{"compound": "Ga3As2Sb", "space_group": "P31m, No. 157", "system": "(10-10)-oriented surface, 6.2 Å film", "method": "PET-MAD-S 1.6 (machine-learned potential)", "surface energy [J/m²]": 0.6}
{"compound": "ordered Hf0.25Zr0.75SeTe", "space_group": "Cm, No. 8", "system": "Sb atom occupying a Te lattice site (SbTe) (site 4 of 4), 12.5% Sb", "method": "rMS-RPBEl", "density of states within about 0.4 eV of the Fermi level [states/eV per atom]": 0.263}
{"compound": "ScIn2N3", "space_group": "Immm, No. 71", "system": "neutral Sc on the In site (ScIn), 30-atom cell", "method": "MS-B86bl", "calculated widest gap near the Fermi level [eV]": 1.229, "calculated gap between filled and empty levels [eV]": 1.229}
{"compound": "AgSn2TeSe3", "space_group": "R-3m", "system": "neutral Ag vacancy, 28-atom cell", "method": "PBEsol", "mean outward shift of the defect site's first shell of neighbours [Å]": -0.085, "largest shift of a host atom [Å]": 0.162}
{"compound": "HfZr3WC5", "space_group": "R3m, No. 160", "system": "neutral Hf on the Zr site (HfZr) (site 2 of 3), 30-atom cell", "method": "rev-vdW-DF2", "remark": "doubtful: the cells may differ in a second way, such as a distortion that only some of them made, so their differences needn't come from the stated change", "density of states within about 0.4 eV of the Fermi level [states/eV per atom]": 0.217}
{"compound": "ordered CaAl3.5Ga0.5", "space_group": "C222, No. 21", "method": "r2SCAN", "density of states within about 0.4 eV of the Fermi level [states/eV per atom]": 0.274}
{"compound": "hexagonal ZrO", "space_group": "P-62m", "system": "Ga substituting for Zr (6-fold site), 1 in 18", "method": "PBEsol", "substitution energy [eV]": 3.4}
{"compound": "CaV2O5", "space_group": "Pmmn", "system": "Se substituting for V, 1 in 8", "method": "DD-RSH-CAM", "calculated gap between filled and empty levels [eV]": 3.778, "net spin moment of the cell [μB]": 1, "largest spin moment on one atom [μB]": 0.835}
{"compound": "FeCoNi6", "space_group": "Cmcm", "method": "r2SCAN", "mean distance from Fe to its 12 nearest neighbours [Å]": 2.480}
{"compound": "MgSn2Sb2", "space_group": "Cmc21, No. 36", "method": "PBEsol", "remark": "without LO-TO splitting", "highest zone-center phonon frequency [cm⁻¹]": 205}
{"compound": "LaFeAl2O6", "space_group": "R3", "system": "F substituting for O (site 1 of 2), 4.17% F", "method": "optB88-vdW", "remark": "not the ground state", "calculated widest gap near the Fermi level [eV]": 0.772, "calculated gap between filled and empty levels [eV]": 0.000}
{"compound": "ordered Cd0.75Zn0.25Se", "space_group": "P-43m, No. 215", "system": "Al atom occupying a Zn lattice site (AlZn), 1 in 4", "method": "r2SCAN", "substitution energy [eV]": 0.5}
{"compound": "MgFe6Ge4", "system": "(0001)-oriented slab, about 13 Å thick (on the ordered crystal's own axes), with Si for the outermost Ge", "method": "r2SCAN", "remark": "doubtful", "work function [eV]": 5.0}
{"compound": "Au2AgZn", "space_group": "R-3m, No. 166", "method": "vdW-DF-cx", "remark": "doubtful: it includes the strain energy of another functional's geometry", "formation energy [eV per atom]": -0.1}
{"compound": "ScU3Re8", "space_group": "P3m1, No. 156", "method": "LDA", "remark": "doubtful: it includes the strain energy of another functional's geometry", "energy of mixing from URe2 and ScRe2 in the P63/mmc structure [meV/atom]": 57.00}
{"compound": "GeSiC3", "space_group": "Cm, No. 8", "method": "PBEsol", "density of states within about 0.4 eV of the Fermi level [states/eV per atom]": 0.141}
{"compound": "KLiTiCrSe4", "space_group": "P2/m", "method": "r2SCAN", "largest spin moment on one atom [μB]": 3.188}
{"compound": "BaBeAsH", "space_group": "P3m1", "method": "PBEsol", "elastic constant C44 [GPa]": 50.89, "Poisson's ratio (Hill average)": 0.196, "longitudinal speed of sound in a polycrystal [km/s]": 4.793, "transverse speed of sound in a polycrystal [km/s]": 2.946, "elastic Debye temperature [K]": 369.9}
{"compound": "TaNi", "space_group": "P4/nmm, No. 129", "system": "(001)-oriented surface, 11.5 Å film", "method": "WC", "density of states within about 0.2 eV of the Fermi level [states/eV per atom]": 0.900}
{"compound": "Na2MnTeO6", "space_group": "R3, No. 146", "system": "vanadium atom occupying a Mn lattice site, 1 in 4", "method": "EV93", "net spin moment of the cell [μB]": 9.997, "largest spin moment on one atom [μB]": 2.778}
{"compound": "AgCu5Zn4", "space_group": "P4/mmm, No. 123", "system": "(110)-oriented surface, 4.2 Å film", "method": "PBEsol", "remark": "doubtful: the cells may differ in a second way, such as a distortion that only some of them made, so their differences needn't come from the stated change", "surface energy [J/m²]": 1.3}
{"compound": "Nb2V2CN3", "space_group": "P3m1, No. 156", "system": "(11-20)-oriented surface, 7.2 Å film", "method": "SevenNet-l3i5 (machine-learned potential)", "surface energy [J/m²]": 2.1}
{"compound": "ZrTaAlC", "space_group": "P63mc", "system": "O substituting for C, 12.5% O", "method": "PBEsol", "density of states within about 0.4 eV of the Fermi level [states/eV per atom]": 0.336}
{"compound": "Hf2Pt9Sb", "space_group": "P4/mmm, No. 123", "system": "neutral Pt vacancy (VPt) (site 1 of 4), 24-atom cell", "method": "r2SCAN", "mean outward shift of the defect site's first shell of neighbours [Å]": -0.012, "largest shift of a host atom [Å]": 0.049}